Computed values

compound & space group & case & theory & remark & result & observed \\
\hline
amorphous In2O3 & - & In atom (bonded to 6 O; 3.95 Å from the defect) at an O vacancy holding one H (charge +1; as H on metal; the missing O was bonded to 3 In; nearest metals In at 2.1 Å, In at 2.3 Å, In at 3.1 Å, In at 3.7 Å and In at 3.9 Å) & HSE06 on r2SCAN geometries & such values missed their lab check, which had only other elements; a learned potential made the glass; includes a lasting rearrangement of the glass & C_Q(¹¹⁵In) -344 MHz & - \\
wurtzite AlN with Zn on 16.7% of the cation sites and Zr on 16.7% of the cation sites & - & (0001) film at -2% biaxial strain, one quasi-random Al32Zn8Zr8N48 cell & r2SCAN+rVV10 & - & average Z*$_{Born}$(N) for directions perpendicular to c -2.72 e; mean transverse (Born) effective charge Z*$_T$ of N for displacement and polarization along c -2.86 e & - \\
the 180° domain wall on (10-10) in wurtzite MgTe & - & the zigzag inversion boundary IDB*, at -3% biaxial strain across the polar axis & r2SCAN+rVV10 & not checked against measurements & domain wall formation energy per unit area 92.5 mJ/m²; energy barrier for domain-wall motion by one step, per unit area 211.1 mJ/m²; threshold field for barrier-free displacement of the whole domain wall at 0 K 22 MV/cm; ΔP across the domain wall 96.2 μC/cm2 & - \\
clean (110) facet of W & - & reaction EtI → C2H4* + I* + H* (in which further bonds part too; EtI = iodoethane), 1.13 nm² of surface per supercell & r2SCAN+rVV10 & a structure isn't fully relaxed & d$_{TS}$(C–I) of the bond cleaved in the reaction 2.69 angstrom; lower bound for the imaginary normal-mode frequency of the first-order saddle point 125 cm^-1 & - \\
threefold-coordinated Si atom bonded to two O and one Si near the interface of SiO$_2$ on Si$_{0.75}$Ge$_{0.25}$(110) strained to the in-plane lattice constant of Si & - & 1.4 Å into the amorphous SiO2 from interface 1, total charge +1, reaction: Si-H + H on an anion → bare Si + H2 & r2SCAN + harmonic transition-state theory & one path at one site in one model; only H's modes are counted; no tunnelling; the same calculation in HSE06 missed its lab check & forward H/D kinetic isotope effect at 125 °C 3.9; forward H/D kinetic isotope effect at 400 °C 2.4; kinetic isotope effect on the reverse rate constant, k$_H$/k$_D$, at 125 °C 2.0; kinetic isotope effect on the reverse rate constant, k$_H$/k$_D$, at 400 °C 1.9 & - \\
gas-phase reaction Sn(OiPr)4 → Sn(OH)(OiPr)3 + propene & - & - & r2SCAN-D4//PBE0-D3(BJ) & not checked against measurements & ΔH^‡(298 K), single step 223.5 kJ/mol & - \\
the gas-phase ion-pair formation e⁻ + Mg(OEt) → Mg⁺ + OEt⁻ + e⁻ & - & - & PBE0-D3(BJ)//ωB97X-D3(BJ) & not checked against measurements & minimum energy thermochemically required for the reaction at 0 K 8.47 eV & - \\
gas-phase reaction Y(OEt)3 → Y(OH)(OEt)2 + C2H4 & - & - & ωB97M(2)//PBE0-D3(BJ) & not checked against measurements & reaction enthalpy at 298 K 58.7 kJ/mol & - \\
gaseous TaO(OMe)2 & - & name: dimethoxooxotantalum & binary-encounter-Bethe (BEB) theory on Hartree-Fock orbitals with an ωB97M-V threshold & not checked against measurements; Hartree-Fock's electronic state may differ from DFT's & Maxwellian electron-impact ionization rate coefficient at T$_e$ = 2 eV 3.8e-16 m³/s; Maxwellian electron-impact ionization rate coefficient at T$_e$ = 3 eV 2.6e-15 m³/s; Maxwellian electron-impact ionization rate coefficient at T$_e$ = 5 eV 1.6e-14 m³/s; Maxwellian electron-impact ionization rate coefficient at T$_e$ = 10 eV 8.6e-14 m³/s & - \\
α-Ta$_2$C & - & r2SCAN-relaxed structure & r2SCAN+SOC + Boltzmann transport with a constant mean free path & the same calculation in r2SCAN missed its lab check & ordinary R$_H$ at 295 K (H ∥ a, low-field limit, negative if electron-like) -25.6 ×10⁻¹⁰ m³/C; R$_H$ (ordinary, B → 0, B ∥ c, T = 295 K, negative if electron-like) -20.7 ×10⁻¹⁰ m³/C; orientation-averaged normal Hall coefficient at 295 K (low field, negative for n-type conduction) -24.0 ×10⁻¹⁰ m³/C & - \\
PF$_3$* ⟶ PF$_2$* + F* at the Si-terminated (011) facet of RhSi (MnP structure type, lattice constants b < a < c) & - & - & optB88-vdW//rev-vdW-DF2 & not checked against measurements & energy change of the surface reaction, each species adsorbed on its own -0.88 eV & - \\
MgO & Fm-3m & Mg-site Cr (CrMg), lowest-energy configuration for each charge state & DFT (r2SCAN) & the supercell may bias an open shell's anisotropy; not checked against measurements & minimum dE_f/dε over defect orientations for biaxial tensile strain in the (001) plane, q = +2, E$_F$ at the VBM -20 meV/%; largest (most positive) strain derivative of the formation energy among defect orientations, (001) biaxial tension, charge state +2, Fermi level at the valence band maximum -10 meV/%; minimum ∂E$_{form}$/∂ε over orientations, uniaxial tension along [110] with lateral relaxation, charge state +2, Fermi level at E$_v$ -9 meV/%; max. dE_f/dε over orientations (uniaxial stress ∥ [110], tensile ε > 0, q = +2, E$_F$ = E$_{VBM}$) -5 meV/% & - \\
PtSi & Pnma & (101) surface, outer planes as cut: Pt/Pt/Si/Si at depths of 0.0/0.1/0.2/0.9 Å, axes: 5.7 × 3.6 × 6.0 Å & rev-vdW-DF2 & not checked against measurements & work function φ 5.2 eV & PtSi (Pnma): work function 5.4 eV (300 K) \\
Cl substituting for Ni at the coincidence interface of Si-terminated NiSi2(111) with Ti-terminated TiN(111) & - & solute on the most open Ni site, one per 0.88 nm², 7:12 cell match, 10.9° rotation, TiN strain -2.8% and -2.8% & DFT (r2SCAN) & not checked against measurements; an idealized interface, with no sites tried inside the TiN; the solute relaxes over 1 Å off that site & energy change on moving the solute from a substitutional site in bulk NiSi$_2$ to the segregation site -3.08 eV & - \\
gas-phase fragmentation of AuI⁺ to I⁺ and neutral Au & - & - & ωB97M-V//ωB97X-D3(BJ) & not checked against measurements; includes a large, rough spin-orbit shift & reaction energy for dissociation at 0 K 3.65 eV & - \\
amorphous multicomponent oxide with In, Ga and Zn cations in a mole ratio of 1:2:1 & - & O atom (bonded to 2 In and 2 Zn at 2.05 to 2.19 Å), sample 4, generated by quenching, no defect introduced & r2SCAN with semicore states & such values missed their lab check; a learned potential made the glass; the sign means little, as η is near 1 & ¹⁷O quadrupole coupling constant (C_Q) -1.97 MHz & - \\
the reaction BH2F* → BH2* + F* on Ru(0001) & - & - & harmonic transition-state theory on r2SCAN+rVV10//rev-vdW-DF2 & the same calculation in rev-vdW-DF2 missed its lab check on barriers & log10(k$_{rev}$/s⁻¹) at 300 °C, per site at unit coverages 8.4; log₁₀ of the surface reaction probability per collision from the gas phase at 300 °C 0.0 & - \\
pristine TiN(100) & - & N atom (in C9H24HfN3; bonded to 2 C and Hf) of the adsorbed product of the step Hf(NEtMe)4 → Hf(NEtMe)3* + NEtMe*, surface concentration Γ = 0.86 nm⁻² & r2SCAN ΔSCF on r2SCAN+rVV10 geometries & not checked against measurements; the product may have lower forms; the hole is probably overscreened in this small cell & core-level N 1s binding-energy shift (relative to N bonded to 2 C and Hf in gaseous Hf(NEtMe)4, after adding the adsorbate-free surface's work function) -0.95 eV; final-state (screening) part of the N 1s shift (relative to N bonded to 2 C and Hf in gaseous Hf(NEtMe)4, after adding the adsorbate-free surface's work function) -1.75 eV & - \\
gaseous TaF3(OH) & - & name: trifluoro(hydroxo)tantalum & ωB97M-V//ωB97X-D3(BJ) & - & Ta 5d character of the excess-electron orbital in the relaxed anion 59 %; Ta 6s character of the excess-electron orbital in the relaxed anion 39 %; r$_{rms}$ of the extra electron's orbital in the relaxed anion 1.7 angstrom & - \\
WSi2 & I4/mmm & C11b structure, under a constant hydrostatic pressure of 8 GPa, in shear on (110) along [1-11], other stresses relaxed, stress and strain counted from the hydrostatic state & DFT-PBEsol & - & shear component of the Cauchy stress at an imposed shear strain of 1.4% 2.96 GPa; shear component of the Cauchy stress at an imposed shear strain of 3.5% 7.33 GPa; shear component of the Cauchy stress at an imposed shear strain of 7% 14.1 GPa; shear component of the Cauchy stress at an imposed shear strain of 10.5% 20.0 GPa; shear component of the Cauchy stress at an imposed shear strain of 14% 24.9 GPa; shear component of the Cauchy stress at an imposed shear strain of 17.5% 28.5 GPa & - \\
amorphous InGaZnO4 of low density (5.24 g/cm³) & - & O atom (bonded to 2 Ga and 2 Zn at 1.87 to 2.27 Å), defect-free, quenched sample 6 & r2SCAN with semicore states & such values missed their lab check; a learned potential made the glass & ¹⁷O quadrupole coupling constant (C_Q) 4.58 MHz & - \\
gaseous ZrH3 & - & name: zirconium trihydride & ωB97M-V without VV10//ωB97X-D3(BJ) & not checked against measurements & mean static electronic polarizability ⟨α⟩ 9.11 Å3 & - \\
amorphous multicomponent oxide with In, Ga and Zn cations in a mole ratio of 1:3:6 & - & Zn atom (bonded to 4 O; 3.11 Å from the defect) at interstitial H (charge -1; as H on metal; nearest metals Zn at 1.6 Å, Zn at 1.6 Å, In at 2.7 Å, Zn at 3.1 Å and Zn at 3.2 Å) & LAK on r2SCAN geometries & such values missed their lab check; a learned potential made the glass; usually not the lowest form at this charge; includes a lasting rearrangement of the glass & zinc-67 quadrupolar coupling C_Q 12.4 MHz & - \\
unsupported 5-cation-layer Hf$_{0.5}$Zr$_{0.5}$O$_2$ (111) slab cleaved from the monoclinic P21/c phase & - & alternating Hf and Zr planes, 1 O per surface per 49 Å² cell replaced by 2 F each & r2SCAN+rVV10 & not checked against measurements & average Bader charge per cation in cation layer 1 from the higher-E$_{vac}$ surface 2.67 e; average Bader charge per cation in cation layer 2 from the higher-E$_{vac}$ surface 2.66 e; average Bader charge per cation in cation layer 3 from the higher-E$_{vac}$ surface 2.66 e; average Bader charge per cation in cation layer 4 from the higher-E$_{vac}$ surface 2.66 e; average Bader charge per cation in cation layer 5 from the higher-E$_{vac}$ surface 2.67 e & - \\